Hf4GeC2S (P-6m2) | r²SCAN | states at Fermi level with spin-orbit coupling: 0.34 per eV per atom
AuPt2Sn4 (R-3m, no. 166) | r²SCAN | states at Fermi level with spin-orbit coupling: 0.29 per eV per atom
AuCdSb (F-43m, no. 216) | r²SCAN | states at Fermi level with spin-orbit coupling: 0.25 per eV per atom
MoVW4 (P-3m1, no. 164) | r²SCAN | states at Fermi level with spin-orbit coupling: 0.38 per eV per atom
Fe5GaIr6 (Cmmm, no. 65) | r²SCAN | states at Fermi level with spin-orbit coupling: 0.30 per eV per atom
Ag2Sn7Sr3 (P2/m, no. 10) | r²SCAN | states at Fermi level with spin-orbit coupling: 0.33 per eV per atom
Bi3PdSr2 (Pmm2, no. 25) | r2SCAN+rVV10 | states at Fermi level with spin-orbit coupling: 0.31 per eV per atom
Al4HfPd2Sc (Amm2, no. 38) | r²SCAN | states at Fermi level with spin-orbit coupling: 0.22 per eV per atom
HfTe4U (P2/m, no. 10) | r2SCAN+rVV10 | states at Fermi level with spin-orbit coupling: 0.44 per eV per atom
Ag2AuSc3 (P4/mmm, no. 123) | r²SCAN | states at Fermi level with spin-orbit coupling: 0.67 per eV per atom
CF2Th2 (P-3m1, no. 164) | r²SCAN | states at Fermi level with spin-orbit coupling: 0.28 per eV per atom
Au7V (Fm-3m, no. 225) | r²SCAN | states at Fermi level with spin-orbit coupling: 0.46 per eV per atom